DFT results

With r²SCAN, we obtain for tetragonal zirconium trialuminide [I4/mmm] (D0₂₃, [001] uniaxial tensile stress, other stress components relaxed to zero) (remark: past the first instability in r2SCAN) a d(Al–Al) (most elongated Al–Al bond, tensile strain ε = 15%) of 3.273 Å, a d(Al–Al) (most elongated Al–Al bond, tensile strain ε = 17.5%) of 3.355 Å, a d(Al–Al) (most elongated Al–Al bond, tensile strain ε = 20%) of 3.445 Å and a d(Al–Al) (most elongated Al–Al bond, tensile strain ε = 22.5%) of 3.631 Å.

With r²SCAN, we obtain for cubic scandium trialuminide [Pm3̄m] (L12 phase, under P = 4 GPa, tensile loading along [111], remaining stress components relaxed, stress and strain referred to the hydrostatically compressed state) a d(Al–Al) (most elongated Al–Al bond, tensile strain ε = 0%) of 2.850 Å, a d(Al–Al) (most elongated Al–Al bond, tensile strain ε = 1%) of 2.867 Å, a d(Al–Al) (most elongated Al–Al bond, tensile strain ε = 2.5%) of 2.894 Å, a d(Al–Al) (most elongated Al–Al bond, tensile strain ε = 5%) of 2.939 Å, a d(Al–Al) (most elongated Al–Al bond, tensile strain ε = 7.5%) of 2.985 Å and a d(Al–Al) (most elongated Al–Al bond, tensile strain ε = 10%) of 3.032 Å.